First-principles data

Calculations on tetragonal Pt4CuZn3 intermetallic (I4/mmm, no. 139) with r2SCAN yield an average volume per atom of 14.0 Å³ per atom. Calculations on Cr4MoN3 (P63/mmc) with mBEEF yield a formation enthalpy of -0.37 eV atom⁻¹. Calculations on rhombohedral ScVCr2O6 (scandium vanadium chromium oxide) (R3, no. 146) with LDA (remark: not the ground state) yield a maximum local spin moment of 2.784 Bohr magnetons. Calculations on cubic Nb3W5 intermetallic (Im-3m, no. 229) ((001) in-plane biaxial strain of -1.2%) with PBEsol yield an average DOS within approximately ±0.2 eV of the Fermi level of 0.461 states/eV per atom, a ΔE vs. the undeformed cell of 7.012 meV/atom and an avg. in-plane stress (+ = tension) of -5.860 GPa. Calculations on trigonal MgBeMn4Se6 (magnesium beryllium manganese selenide) (P3m1, no. 156) with PBEsol yield a theoretical Eg of 0.00 eV. With MS1, we obtain for monoclinic CoFe3N4 (cobalt iron nitride) (Pc, no. 7) an average DOS within approximately ±0.4 eV of the Fermi level of 0.398 states/eV per atom. With LDA, we obtain for hexagonal HfTiAl intermetallic (P63/mmc, no. 194) an average DOS within approximately ±0.2 eV of the Fermi level of 1.100 states/eV per atom. Calculations on rhombohedral Lu3IrO (lutetium iridium oxide) (R-3c, no. 167) with r2SCAN yield a formation enthalpy of -1.73 eV atom⁻¹. Calculations on orthorhombic FeCo10Ni intermetallic (Pmm2, no. 25) with EAM (force field) yield an average volume per atom of 11.1 Å³ per atom. Calculations on trigonal O6Se2Zr (P-3m1, no. 164) with MACE-MPA-0+D3(BJ) (machine-learned potential) (remark: without LO-TO splitting) yield a highest optical phonon frequency at Γ of 917 cm-1. With PBEsol+DMFT, we obtain for B2 RuV (at p = 16 GPa) a largest screened d-shell local moment in the paramagnetic phase of 0.374 Bohr magnetons, a largest instantaneous d-shell magnetic moment of 1.864 Bohr magnetons and a quasiparticle mass renormalization of 1.335. With PBEsol, we obtain for tetragonal ordered ZrPdCuGa0.5Al0.25In0.25 (I-42m, no. 121) an average DOS within approximately ±0.4 eV of the Fermi level of 0.413 states/eV per atom. With TM, we obtain for orthorhombic Ca2MgO3 (calcium magnesium oxide) (Immm, no. 71) a formation enthalpy of -2.89 eV atom⁻¹. With LDA, we obtain for HfRuCl6 (P-31m) a formation enthalpy of -1.51 eV atom⁻¹. Calculations on trigonal Al2In4N3Sb3 (P3m1, no. 156) (at p = 0.5 GPa) with r²SCAN+rVV10 yield an a-axis lattice constant of 3.290 Å, a length of lattice vector c of 26.02 Å, a mass per unit volume of 6.268 g/cm^3, an average nearest-neighbour interatomic distance of 2.316 Å, a shortest In–X distance (X in the first shell) of 2.087 Å and a longest center-to-vertex distance in the In coordination polyhedron of 2.260 Å. Calculations on Fe4Ni2InGa (P-4m2) with MACE-MPA-0 (machine-learned potential) yield an elastic tensor component C44 of 105.2 GPa, a νH of 0.372, an aggregate compressional wave velocity VP of 5.135 km/s, a polycrystalline transverse sound velocity of 2.314 km/s and a Debye temperature ΘD from the average sound velocity of 330.6 K. Calculations on tetragonal ordered Ta0.4Nb0.6 (I4/mmm, no. 139) (lattice fixed to that of Ta2Mo3) with HSEsol yield a theoretical Eg of 0.00 eV. Calculations on monoclinic HfZrB (hafnium zirconium boride) (P21/m, no. 11) (P21/m ordering, 64% unlike pairs) with PET-OMAD-S (machine-learned potential) yield an incompressibility of 121 GPa. Calculations on tetragonal GeO2 (I41/amd, no. 141) with PBEsol yield a theoretical minimum direct energy gap of 2.905 eV. In experiments on GeO2 (rutile, P42/mnm), the band gap is 4.68 eV. Calculations on monoclinic ordered CsHgBrI1.5Cl0.5 (Pm, no. 6) ([001] axis strained uniaxially by -1.6%) with HSE06 (remark: doubtful: it relaxed to a cell whose proportions differ from the given one's by over 8%) yield a theoretical Eg of 3.39 eV. Calculations on triclinic C14H16N2S6 (P-1, no. 2) (at p = 4 GPa) with DD-r²SCANH yield a theoretical minimum direct energy gap of 2.032 eV. With OFR2, we obtain for Sc2W2BC2 (P1) a theoretical Eg of 0.00 eV. Calculations on cubic SrHfPb2O6 (strontium hafnium lead oxide) (F-43m, no. 216) (lattice fixed to that of CaHfPb2O6) with PBEsol yield an optical transition energy (median) of 6.237 eV. Calculations on rhombohedral MnAgF6 (manganese silver fluoride) (R-3, no. 148) with LDA yield a magnetization M of 0.25 μB per atom.